First-principles data

We ran PET-OMat-S (machine-learned potential) on Ti2Si3C5 (P3m1) and found that its lowest optical phonon frequency at Γ (imaginary shown as negative) is 93.84 1/cm.
We ran MACE-MPA-0 (machine-learned potential) on Lu2MgSnO6 (P4/mmm) and found that its lowest optical phonon frequency at Γ (imaginary shown as negative) is -240.8 1/cm.
When In2Ga2N3As (R3m) is calculated with PET-OMat-S (machine-learned potential), the lowest optical phonon frequency at Γ (imaginary shown as negative) is 31.38 1/cm.
We ran PET-MAD-S 1.6 (machine-learned potential) on Ge2Sn9C (P3m1) and found that its lowest optical phonon frequency at Γ (imaginary shown as negative) is -73.58 1/cm.
When Pd3Fe (C2/m) is calculated with PET-OMat-S (machine-learned potential), the lowest optical phonon frequency at Γ (imaginary shown as negative) is 105.0 1/cm.
We ran MACE-MPA-0 (machine-learned potential) on AuPdSnBi (P3m1) and found that its lowest optical phonon frequency at Γ (imaginary shown as negative) is 63.97 1/cm.
We ran DFT (LDA) on Si (Ia-3) (-1.5% biaxial strain in the (001) plane) and found that its lowest optical phonon frequency at Γ (imaginary shown as negative) is 155.1 1/cm.
When HfTaTi6Si8 (Pmm2) is calculated with SevenNet-l3i5 (machine-learned potential), the lowest optical phonon frequency at Γ (imaginary shown as negative) is -63.52 1/cm.
We ran DFT-PBE on GeSi3 (R3m) and found that its lowest optical phonon frequency at Γ (imaginary shown as negative) is 95.56 1/cm.
When hcp Ru (P6_3/mmc) (-2.4% biaxial strain in the (10-10) plane) is calculated with GFN1-xTB (tight binding), the lowest optical phonon frequency at Γ (imaginary shown as negative) is 171.6 1/cm.
We ran MACE-MPA-0+D3(BJ) (machine-learned potential) on Sn3ZnO4 (Pmm2) and found that its lowest optical phonon frequency at Γ (imaginary shown as negative) is 61.94 1/cm.
When In2AlAs2Sb (P3m1) (at 4 GPa) is calculated with DFT-PBEsol, the lowest optical phonon frequency at Γ (imaginary shown as negative) is 25.34 1/cm.